1. wurtzite LiF in P63mc: HSEsol heat of formation -3.07 eV atom⁻¹ [lab value: LiF (cubic, Fm-3m): formation enthalpy = -612.1 kJ/mol (298 K)]
2. SbCl3 in R-3c: r2SCAN heat of formation -0.94 eV atom⁻¹ [lab value: SbCl3 (Pnma): formation enthalpy = -377 kJ/mol]
3. CoGeTe in P21/c, #14: r2SCAN+rVV10 heat of formation -0.16 eV atom⁻¹
4. PtS in P6222: r2SCAN heat of formation -0.24 eV atom⁻¹ [lab value: PtS (cooperite, P42/mmc): formation enthalpy = -82.43 kJ/mol (298.15 K)]
5. Nd2Ge3Te5Se5 in Pmn21, #31: vdW-DF3-opt2 heat of formation -0.70 eV atom⁻¹
6. Ge3As4 in P-43m, #215: r2SCAN heat of formation -0.01 eV atom⁻¹
7. LiPtAsO5 in C2/c, #15: r2SCAN heat of formation -1.26 eV atom⁻¹
8. K2SnSi3O9·H2O in P21/c: r2SCAN heat of formation -2.41 eV atom⁻¹
9. CaTaNF4 in C2/c, #15: r2SCANh heat of formation -3.20 eV atom⁻¹
10. BaY2O4 in Pnma, #62: SCAN heat of formation -3.62 eV atom⁻¹
11. Pb8MnTi7O24 in P4mm: r2SCAN heat of formation -2.43 eV atom⁻¹
12. Cr3CoBe3B2 in P-62m: PBEsol heat of formation -0.24 eV atom⁻¹